Simulation summary

Co2Al3 intermetallic [I4/mmm] by r2SCAN (remark: the magnetic order is undecided) → total magnetic moment per atom 0.0 Bohr magnetons per atom
AgCuCdSiS4 [I-4] by r2SCAN → total magnetic moment per atom 0.0 Bohr magnetons per atom
Ti3NbIr2 [Cmmm] by r2SCAN → total magnetic moment per atom 0.0 Bohr magnetons per atom
ZnWN2 [P63/mmc] by HSE06+D3 → total magnetic moment per atom 0.0 Bohr magnetons per atom
titanium telluride (Ti3Te2) [I4/mmm] by vdW-DF3-opt2 → total magnetic moment per atom 0.0 Bohr magnetons per atom
calcium zinc oxide (CaZn15O16) [Cm] by B3LYP → total magnetic moment per atom 0.0 Bohr magnetons per atom
hafnium tin oxide (HfSnO3) [R-3] by r²SCAN+rVV10 → total magnetic moment per atom 0.0 Bohr magnetons per atom
potassium silver sulfide (K2Ag4S3) [C2/m] by r²SCAN+rVV10 → total magnetic moment per atom 0.0 Bohr magnetons per atom
Ca5(BO3)3F [Cm] by r2SCAN → total magnetic moment per atom 0.0 Bohr magnetons per atom
Ba4HfTi3O12 [I4mm] by r²SCAN+rVV10 → total magnetic moment per atom 0.0 Bohr magnetons per atom
Pt5ZnAl2 intermetallic [Cmmm] by r2SCAN → total magnetic moment per atom 0.0 Bohr magnetons per atom
MnIrAl2 intermetallic [P4/mmm] by r2SCAN → total magnetic moment per atom 0.7 Bohr magnetons per atom
Mg3Cd8Zn4SnTe16 [I-4] by HSEsol → total magnetic moment per atom 0.0 Bohr magnetons per atom
Sr16GeSi7O32 [P1] by r²SCAN0 → total magnetic moment per atom 0.0 Bohr magnetons per atom
copper magnesium gallium sulfide (CuMg2GaS4) [I-42m] by HSEsol → total magnetic moment per atom 0.0 Bohr magnetons per atom
Cu8Ti15SiO40 [P1] by r2SCAN → total magnetic moment per atom 0.0 Bohr magnetons per atom
europium zinc phosphide (Eu2Zn2P3) [C2/m] by r²SCAN+rVV10 → total magnetic moment per atom 2.0 Bohr magnetons per atom
double perovskite Gd2ZnTiO6 by r²SCAN+U+rVV10 → total magnetic moment per atom 0.0 Bohr magnetons per atom
orthorhombic NaTaO3 [Pnma] by HSE06 → total magnetic moment per atom 0.0 Bohr magnetons per atom
LiNbO3-type ZnTiO3 by HSEsol → total magnetic moment per atom 0.0 Bohr magnetons per atom
cadmium zinc telluride (CdZn4Te5) [I-4] by r2SCAN → total magnetic moment per atom 0.0 Bohr magnetons per atom
Ni [Fm-3m] by r2SCAN → total magnetic moment per atom 0.7 Bohr magnetons per atom [observed: saturation moment per atom 0.61 μB (fcc, 0 K)]
ZnInAsTe [R3m] by r2SCAN → total magnetic moment per atom 0.0 Bohr magnetons per atom
Pd2Sb3Se [P-3m1] by r²SCAN+rVV10 → total magnetic moment per atom 0.0 Bohr magnetons per atom